DFT results

1. CrAs2 (Pnn2): N12 maximum atom-resolved spin moment 1.835 μ_B